ZrTi3N4 (C2/m); PBEsol; density of states within about 0.4 eV of the Fermi level 0.398 states/eV per atom
SnPtTe4 (P2/m), substitutional Bi on the Sn site, 1-in-4 replacement; PBE+D3(BJ); density of states within about 0.4 eV of the Fermi level 0.423 states/eV per atom